First-principles data

At the r²SCAN level, AgLaZn (Pnma) shows an energy of formation of -0.35 eV per atom.
At the r2SCAN+rVV10 level, CIY (C2/m) shows a colour CIELAB (L*) of 55, a colour CIELAB (a*) of 16, a colour CIELAB (b*) of 4 and a colour CIELAB (C*) of 17.
According to r²SCAN, AuInTi4 (Cmmm) has a volume of 17.6 Å³ per atom.
According to r2SCAN+rVV10 shifted to the HSE06 gap, C34H32CoN6O6 (P-1) has a refractive index at long wavelengths of 1.80, an electronic permittivity of 3.23, a refractive index at 589 nm of 1.94, a birefringence at long wavelengths of 0.258, a birefringence at 589 nm of 0.514 and an onset of direct absorption at 1 per μm of 2.25 eV.
At the r²SCAN level, Co2TaTi3 (P4/mmm) shows a site moments (Co) of 1.39 μB.
According to r²SCAN, IrSn2Sr (P21/m) has an interband ε2 (3 eV) of 8.7 and an interband ε2 (5 eV) of 6.8.
According to r2SCAN+rVV10, IO2U (Cmcm) has a hole mass (along a) of 0.87 m_e and a hole mass (along c) of 3.8 m_e.
According to r2SCAN+rVV10, Au3SeTe4Y8 (R-3m) has an electrons per atom (filled shells, Te 5p) of 4.6, a band centre from the Fermi level (filled shells, Te 5p) of -3.92 eV, an electrons per atom (filled shells, Se 4p) of 4.6 and a band centre from the Fermi level (filled shells, Se 4p) of -4.60 eV.
At the r2SCAN+U level, FeLiO4Pt (Imma) shows a nearest neighbours (Li–O) of 1.98 Å, a nearest neighbours (Fe–O) of 2.02 Å and a nearest neighbours (Pt–O) of 2.03 Å.
At the r²SCAN level, Ba3Mg2Sr (P4mm) shows a volume of 49.0 Å³ per atom.
At the r2SCAN+U+rVV10 shifted to the HSE06 gap level, CsBaCo2Br8 (P-1) shows a calculated onset above band gap of 0.00 eV, an onset of direct absorption at 10 per μm of 3.98 eV, a direct absorption at 589 nm of 5.0 per μm and an efficiency of an ideal solar cell 0.5 μm thick by direct absorption of 31.6 %.
At the r²SCAN level, Mg3Pt (P63/mmc) shows an interband ε2 (0.5 eV) of 49, an interband ε2 (0.75 eV) of 33, an interband ε2 (1 eV) of 28, an interband ε2 (1.25 eV) of 16, an interband ε2 (1.5 eV) of 12 and an interband ε2 (2 eV) of 12.
At the r²SCAN level, Pt6TaZn (P4/mmm) shows an interband ε2 (3 eV) of 23 and an interband ε2 (5 eV) of 8.5.
At the r2SCAN+rVV10 level, AuBi2Ca3Sn3 (P-62m) shows a reflectance (450 nm) of 59 %, a reflectance (550 nm) of 53 %, a reflectance (633 nm) of 47 % and a reflectance (650 nm) of 47 %.
According to r²SCAN, AlGe3Sr2Zn4 (P-4m2) has a plasma frequency of 4.15 eV, a rms Fermi velocity of 8.10 ×10⁵ m/s, a resistivity times mean free path of 26.7 ×10⁻¹⁶ Ω m², a lowest plasma frequency of 1.29 eV, a highest plasma frequency of 5.00 eV and a resistivity times mean free path along best axis of 18.8 ×10⁻¹⁶ Ω m².
At the r²SCAN level, MnP2SrW (I-4m2) shows an electrons per atom (filled shells, W 5d) of 5.4, a band centre from the Fermi level (filled shells, W 5d) of -2.86 eV, an electrons per atom (filled shells, Mn 3d) of 5.8, a band centre from the Fermi level (filled shells, Mn 3d) of -2.77 eV, an electrons per atom (filled shells, P 3p) of 4.0 and a band centre from the Fermi level (filled shells, P 3p) of -4.17 eV.
According to r2SCAN+rVV10, C15H16N4O (P-1) has an electrons per atom (filled shells, N 2p) of 3.2 and a band centre from the valence band top (filled shells, N 2p) of -4.78 eV.
At the r²SCAN level, AmO6Ra2Ta (I4/m) shows a site moments (Am) of 5.37 μB.
At the r²SCAN level, Ag2BInS4 (I-4) shows a mean electron mass of 0.22 electron masses.
According to r²SCAN, TiWN2 (P4/mmm) has a states at Fermi level with spin-orbit coupling of 0.49 per eV per atom and a cohesive energy with spin-orbit coupling of 6.34 eV/atom.
According to r²SCAN, CrZn7 (Fm-3m) has an interband ε2 (0.5 eV) of 104, an interband ε2 (0.75 eV) of 92, an interband ε2 (1 eV) of 83, an interband ε2 (1.25 eV) of 64, an interband ε2 (1.5 eV) of 49 and an interband ε2 (2 eV) of 29.
At the r2SCAN+rVV10 level, the 119Sn Mössbauer spectrum of cubic antiperovskite Ba3OSn shows an isomer shift against CaSnO3 or SnO2 (Sn) of 1.83 mm/s and a quadrupole splitting (Sn) of 0.00 mm/s.
At the r²SCAN level, AgGa5Zn4 (C2/m) shows a width of hyperbolic range of 0.00 eV and a mean interband ε2 from 800 to 2500 nm of 85.
At the HSE06 level, tetragonal Br3CsSn shows a calculated band gap of 0.92 eV.
At the HSE06 level, Li6O7Sn2 (P-1) shows a calculated least direct gap of 4.64 eV, a calculated band gap with spin-orbit coupling of 4.64 eV and a calculated least direct gap with spin-orbit coupling of 4.64 eV.
According to r2SCAN+rVV10, Na2CaZn2Se4 (C2/m) has an energy above hull of 57 meV/atom, a cohesive energy of 3.34 eV/atom and a density of 4.08 g/cm³.
At the HSE06 level, C7H7CuINO (P212121) shows a calculated band gap of 1.49 eV.
At the r²SCAN level, LiNi2P2 (I4/mmm) shows a permittivity at 633 nm (ε1) of -5.8 and a permittivity at 633 nm (ε2) of 9.7.
According to r2SCAN+rVV10 shifted to the HSE06 gap, Br4CaRa (P2/c) has a refractive index at 589 nm (at 32° from c) of 1.80, a refractive index at 589 nm (along b) of 1.81 and a refractive index at 589 nm (at 42° from a) of 1.82.
At the r²SCAN level, scheelite-type GdNaO8W2 (I-4) shows a bulk modulus of 83 GPa.
According to r2SCAN+U, NiO7P2 (P21) has an electron mass (along [10−1]) of 0.69 m_e, an electron mass (along b) of 0.76 m_e and an electron mass (at 23° from [101]) of 3.8 m_e.
At the r2SCAN+rVV10 level, C3H9AlO9 (R-3) shows a hole mass (in the ab plane) of 8.1 m_e.